DFT results

Calculations on monoclinic C₄H₁₆Cl₄FeN₂ (No. 14) (P = 2 GPa) with rVV10 yield a frequency of the lowest Γ-point optical mode (negative values denote imaginary frequencies) of 34.35 1/cm.

Calculations on Ba2LaSbO6 (Fm-3m) with r2SCAN0 yield a theoretical bandgap of 7.08 eV.

Calculations on tetragonal Bi₂RhIrBa₂F₂ (No. 115) with HSE06 hybrid DFT yield a theoretical bandgap of 0.00 eV.

Calculations on Cd7S2Se2Te3 (R-3m) with mBEEF (remark: doubtful: it includes the strain energy of another functional's geometry) yield a ΔHf of -0.40 eV per atom.

Calculations on trigonal Al₂InN₂P (No. 156) with PET-OMAD-S (machine-learned potential) yield a polycrystalline shear modulus in the Voigt-Reuss-Hill approximation of 48.27 GPa, a polycrystalline Young's modulus (Hill) of 127.7 GPa, an elastic constant C11 of 178.1 GPa, an elastic constant C12 of 84.46 GPa, an elastic constant C13 of 78.29 GPa and an elastic constant C33 of 255.4 GPa.

With DFT (PBEsol), we obtain for MgBeSi2P4 (I-4) (remark: without LO-TO splitting) a highest optical phonon frequency at Γ of 524 1/cm.

Calculations on orthorhombic ordered Cd₀.₆Zn₀.₄Se₀.₄Te₀.₆ (No. 44) with AM05 (remark: doubtful: it includes the strain energy of another functional's geometry) yield a ΔHf of -0.40 eV per atom.

With r2SCAN meta-GGA, we obtain for Sr2Au10AlGa (P-4m2) (-3% uniaxial strain along [001]) (remark: doubtful) a strain energy of 8.452 meV per atom.

Calculations on monoclinic CuSrBaAsO (No. 6) (ordered, space group Pm, 64% unlike pairs) with r2SCAN+D4 yield a V/N of 22.8 Å³ per atom.

With DFT (PBEsol), we obtain for orthorhombic CdSiAs₂ (No. 38) a density of states N(E) averaged over approximately EF ± 0.4 eV of 0.264 states/eV per atom.

Calculations on orthorhombic ordered CuGa₀.₅Al₀.₅Se₂ (No. 39) with r2SCANh yield a theoretical minimum vertical band gap of 0.765 eV.

With HSE06 hybrid DFT, we obtain for trigonal MgSr₂H₆ (No. 164) (+2% strain along [11-20], no Poisson relaxation) a theoretical minimum vertical band gap of 4.029 eV, a strain energy of 1.300 meV per atom and a σ (uniaxial, tension positive) of 1.862 GPa.

With PET-OMat-S (machine-learned potential), we obtain for monoclinic ordered Mg₀.₂₅Hg₀.₇₅S₀.₅Te₀.₂₅Se₀.₂₅ (No. 6) a bulk modulus B0 of 42 GPa.

With GAM, we obtain for RaO (Fm-3m) a bulk modulus B0 of 57 GPa.

Calculations on trigonal ordered Cd₀.₅Zn₀.₅Se₀.₈₇₅Te₀.₁₂₅ (No. 156) with DFT (PBEsol) yield a V/N of 25.9 Å³ per atom.

With MS-PBEl, we obtain for tetragonal FeLaSi₃ (No. 107) (-4.5% [110] uniaxial strain) a V/N of 16.4 Å³ per atom.